| formula | system | method | remark | result |
|---|---|---|---|---|
| free-standing ZrO2 slab (parent phase: antipolar orthorhombic Pbca, orientation: (001), cation layers: 6) | indexed on a 10.1 × 5.3 × 5.1 Å cell, with 2 × (O replaced by NH) on each face per 53 Å² cell | r2SCAN+rVV10 | the same calculation in HSE06 missed its lab check; sensitive to the arrangement of H; the k-mesh can miss a band edge | IE from the bulk valence band edge (two-face mean) 7.07 eV |
| a free-standing (111) film of 6 cation layers cut from polar orthorhombic (Pca21) Hf0.5Zr0.5O2 | polar axis c, Hf and Zr in alternate planes, with 1 × (OH⁻ added on the positive face and H⁺ added on the negative face), doped with 1 La for Hf and 1 interstitial H per 45 Å² cell, dopants in the outermost cation layer at the polarization's positive face | one-shot HSE06 on r2SCAN+rVV10 orbitals and geometries | not checked against measurements; sensitive to the arrangement of H; the k-mesh can miss a band edge | surface ionization energy at the positive end of the polarization 6.96 eV; ionisation energy at the polarisation's negative face 7.03 eV; χ (P⁺ surface) 1.34 eV; electron affinity χ of the negatively poled surface 1.41 eV; calculated band gap (counting any surface states) 5.62 eV |
| unsupported orthorhombic TiO2(100) film (α-PbO2 type, Pbcn, 6 cation layers) | indexed on a 4.5 × 5.5 × 4.9 Å cell, with 1 HF taken up on each face per 27 Å² cell | r2SCAN+rVV10 | not checked against measurements; sensitive to the arrangement of H; the k-mesh can miss a band edge | E_vac − E_VBM averaged over both surfaces 8.29 eV; depth of the conduction band minimum below the vacuum level, averaged over both faces 5.21 eV; calculated band gap (counting any surface states) 3.08 eV |
| a free-standing (001) film of 6 cation layers cut from monoclinic (P21/c) Hf0.5Zr0.5O2 | Hf and Zr in alternate planes, 2×1 cell, bare, doped with 1 Si for Hf per 53 Å² cell, dopants in the second cation layer at the face with the lower vacuum level before doping | one-shot HSE06 on r2SCAN+rVV10 orbitals and geometries | not checked against measurements; the k-mesh can miss a band edge | ionisation energy at the face with the higher vacuum level before doping 8.54 eV; ionization potential, face with the lower vacuum level before doping 8.14 eV; electron affinity at the face with the higher pre-doping vacuum level 3.15 eV; electron affinity on the side that had the lower vacuum level in the undoped film 2.74 eV; calculated band gap (counting any surface states) 5.39 eV |
| a free-standing (101) film of 6 cation layers cut from tetragonal (P42/nmc) ZrO2 | indexed on a 3.6 × 3.6 × 5.2 Å cell, with 2 H2O taken up on each face, doped with 1 Al for Zr and 1 interstitial H per 45 Å² cell, dopants in the second cation layer | r2SCAN+rVV10 | not checked against measurements; sensitive to the arrangement of H; the k-mesh can miss a band edge | ionization energy of the surface near the dopants 6.71 eV; ionization potential on the side away from the dopants 6.80 eV; depth of the conduction band minimum below the vacuum level of the face near the dopants 2.16 eV; electron affinity Eea of the film face away from the dopants 2.25 eV; calculated band gap (counting any surface states) 4.55 eV |
| 8-cation-layer CeO2(110) slab (fluorite, Fm-3m) in vacuum | with 1 × (3 O replaced by 2 N) on each face per 42 Å² cell | r2SCAN+rVV10 | the same calculation in HSE06 missed its lab check; the k-mesh can miss a band edge | IE from the bulk valence band edge (two-face mean) 4.83 eV |
| 4-cation-layer rutile (P42/mnm) GeO2(110) slab in vacuum | 2×1 cell, with 2 HCl taken up on each face per 36 Å² cell | one-shot HSE06 on r2SCAN+rVV10 orbitals and geometries | this method missed its lab check; sensitive to the arrangement of H; the k-mesh can miss a band edge | IE from the bulk valence band edge (two-face mean) 8.77 eV |
| freestanding (001)-oriented Hf0.5Zr0.5O2 thin film 6 cation layers thick, cut from the ferroelectric orthorhombic Pca2_1 phase | polar axis c, Hf and Zr in alternate planes, 1×2 cell, with 2 × (OH⁻ added on the positive face and H⁺ added on the negative face), doped with 2 Sm for Hf and 1 O vacancy per 53 Å² cell, dopants in the middle layers | one-shot HSE06 on r2SCAN+rVV10 orbitals and geometries | not checked against measurements; the doped film is only metastable; sensitive to the arrangement of H; the k-mesh can miss a band edge; 4f levels left out | surface ionization energy at the positive end of the polarization 7.56 eV; ionisation energy at the polarisation's negative face 7.75 eV; χ (P⁺ surface) 2.21 eV; electron affinity χ of the negatively poled surface 2.40 eV; calculated band gap (counting any surface states) 5.35 eV |
| free-standing (-101) slab of monoclinic (P21/c) Hf0.5Zr0.5O2 with 8 cation layers | Hf and Zr in alternate planes, with 1 NH3 taken up on each face per 35 Å² cell | HSE06 on r2SCAN+rVV10 geometries | this method missed its lab check; sensitive to the arrangement of H; the k-mesh can miss a band edge | IE from the bulk valence band edge (two-face mean) 6.29 eV |
| a free-standing (001) film of 6 cation layers cut from monoclinic (P21/c) HfO2 | 2×1 cell, bare, doped with 1 Ta for Hf and 1 N for O per 53 Å² cell, dopants in the second cation layer | one-shot HSE06 on r2SCAN+rVV10 orbitals and geometries | not checked against measurements; the k-mesh can miss a band edge | ionization energy of the surface near the dopants 7.95 eV; ionization potential on the side away from the dopants 8.17 eV; depth of the conduction band minimum below the vacuum level of the face near the dopants 2.76 eV; electron affinity Eea of the film face away from the dopants 2.99 eV; calculated band gap (counting any surface states) 5.18 eV |
| a free-standing (10-10) film of 6 cation layers cut from wurtzite (P63mc) AlN | 3×2 cell, bare, doped with 1 Y for Al per 92 Å² cell, dopants in the middle layers | one-shot HSE06 on r2SCAN+rVV10 orbitals and geometries | not checked against measurements; the k-mesh can miss a band edge | ionisation potential referenced to the higher of the two faces' vacuum levels 6.46 eV; ionization energy of the surface with the lower vacuum level 6.38 eV; E_vac − E_CBM at the surface with the higher vacuum level 2.53 eV; electron affinity relative to the lower of the film's two vacuum levels 2.45 eV; calculated band gap (counting any surface states) 3.93 eV |
| a free-standing (111) film of 10 cation layers cut from polar orthorhombic (Pca21) HfO2 | polar axis c, with 1 × (F⁻ added on the positive face and O replaced by F on the negative face) per 45 Å² cell | r2SCAN+rVV10 | the same calculation in HSE06 missed its lab check; the k-mesh can miss a band edge | ionisation energy from the bulk band edge (polarisation's positive face) 8.11 eV; ionization energy from the bulk VBM at the negative polar surface 7.12 eV |